First-principles data

| compound | symmetry | system | method | result | experimental value |
|---|---|---|---|---|---|
| HfGe | No. 164 | arsenic dopant on a germanium site (AsGe), 25% As-doped | GGA-PBE | lattice constant a 3.504 Å; lattice parameter c 7.759 Å; mean dopant-site bond length (CN = 3) 2.553 Å; relative change in volume per atom 0.283 % | - |
| wurtzite CdSe | P63mc | neutral Cd vacancy, 36-atom cell | PBE+D3(BJ) | computed widest DOS gap near the Fermi level E<sub>F</sub> 0.917 eV; computed HOMO-LUMO gap 0.000 eV | undoped CdSe (hexagonal, P63mc): band gap 1.74 eV |